[r2SCAN] kagome-staircase Ni3V2O8(111): surface energy γ = 1.15 J m⁻²
[r2SCAN+rVV10] Sr2WO5 (space group Pnma), (001) surface, atoms: as cut: semilocal ionization energy = 3.45 eV, electron affinity (semilocal DFT) = 0.11 eV
[r2SCAN+rVV10] K2TeBr2Cl4 (space group P21/c): calculated electronic band gap = 2.55 eV
[r2SCAN] ZrTaN3 (space group Ibca), (111) surface: IP = 5.48 eV
[the study of adsorption in HSE06+D4 (starting from r2SCAN's structures)] Sc2HfN3 (scandium hafnium nitride) (space group P-3m1), (10-12)-oriented surface: energy of adsorption of oxygen from D4-corrected HSE06 = -0.51 eV
[the RPA on parting layers (on PBEsol's orbitals, with r2SCAN+rVV10's spacing and relaxation)] AlSiS (space group R-3m): E_exf (RPA) = 12.6 meV Å⁻²
[r2SCAN] MoFe31Pd32 intermetallic (space group I4/mmm): G = 73 GPa, Young modulus = 193 GPa
[r2SCAN] LaIr2Al9 intermetallic (space group I41/amd), (210)-oriented surface: work function Φ = 4.21 eV
[r2SCAN] Zr3SiO8 (space group I-42m), F_i: interstitial fluorine binding energy = -0.70 eV, volume change on inserting one F atom = 8.9 Å3, change in total magnetic moment of the cell on adding one F atom = 1 μB
[RPBE] monoclinic Nb6C5(131): RPBE ΔE_ads(*O) = -0.964 eV
[r2SCAN] alpha-AgSO4(001) (space group C2/c): r2SCAN-calculated energy of nondissociative adsorption of H2 = -0.15 eV
[band alignment in G0W0 (on r2SCAN's bands)] Ba(ClO3)2·H2O(110) (space group C2/c) (remark: about 0.3 eV more on a face of like energy): ionisation potential of the most stable crystal face from one-shot GW = 9.42 eV, E_vac − E_CBM (G0W0, most stable face) = 0.33 eV
[r2SCAN] Sr2Ta8O11 (strontium tantalum oxide) (space group I4/mmm): cell volume per atom = 13.2 Å3/atom
[PBEsol] Sc2Au intermetallic (space group Pnma): B_0 = 90 GPa
[r2SCAN] LaSnO (lanthanum tin oxide) (space group P4/nmm): equilibrium crystal shape (ECS) elongation = 1.16, equilibrium crystal shape (ECS) flatness = 1, average surface energy of the equilibrium crystal shape = 0.67 J m⁻², formation energy of a 5-nanometer particle = -2.186 eV/atom, Wulff shape sphericity Ψ = 0.92, area fraction of {001} facets in the Wulff shape = 0.0 %
[HSE06] SrMgO2 (strontium magnesium oxide) (space group Pnma): calculated minimum direct band gap = 5.28 eV, calculated band gap including spin-orbit coupling = 5.28 eV, ρ = 4.32 g/cm^3, decomposition energy (negative if stable) = 101 meV/atom
[r2SCAN+D4] ScZrTe4 (space group P2/m): sliding energy barrier = 3.57 meV Å⁻², interlayer sliding barrier (at the harder gap if there are two) = 3.57 meV Å⁻²
[r2SCAN] LuWO4 (lutetium tungsten oxide) (space group P2/c): maximum magnetic moment on an individual atom = 0.35 μB, saturation magnetization = 0.00 T, energy change from FM to the most stable non-FM ordering = -10 meV per magnetic atom
[r2SCAN] RuBe8Sn3Si4P16 (space group I-4): cell volume per atom = 17.9 Å3/atom
[r2SCAN] Sr3TeO6 (space group P21/c): ρ = 5.42 g/cm^3, decomposition energy (negative if stable) = 6 meV/atom, cohesion energy = 5.02 eV/atom
[r2SCAN+rVV10] K2NaAlP2 (potassium sodium aluminum phosphide) (space group Ibam): E_form = -0.71 eV/atom
[HSE06] Ag6CdCl8 (space group Fm-3m): calculated minimum direct band gap = 2.59 eV
[r2SCAN] LiMgAg3 (space group P4/mmm), (105) surface: work function Φ = 3.89 eV
[r2SCAN] Mg2CdSeS2 (space group Cmc21), (010) surface: surface energy γ = 0.53 J m⁻²
[r2SCAN] LaNiCuSi2 (space group I-4m2): cell volume per atom = 16.6 Å3/atom
[BEEF-vdW, on RPBE's structures] Y4InTe3 (yttrium indium telluride) (space group Cmmm), (010)-oriented surface: E_ads(H) from BEEF-vdW = -0.20 eV
[r2SCAN] Mg14AgIn intermetallic (space group P4/mmm): B_0 = 43 GPa
[r2SCAN] NaCa3Pd8 intermetallic (space group R3m): ρ = 7.43 g/cm^3, decomposition energy (negative if stable) = -9 meV/atom, cohesion energy = 3.96 eV/atom, total density of states (TDOS) at E_F = 0.43 per eV per atom
[r2SCAN] LuCo4In intermetallic (space group F-43m): E_form = -0.15 eV/atom
[r2SCAN] TiNiGe (titanium nickel germanide) (space group Pnma): total magnetic moment per atom = 0.00 μ_B/atom
[r2SCAN] BiAl31N32 (bismuth aluminum nitride) (space group P-43m): cell volume per atom = 10.7 Å3/atom
[PBEsol] Cs3CdTe3 (cesium cadmium telluride) (space group C2/m): G = 8 GPa, Young modulus = 20 GPa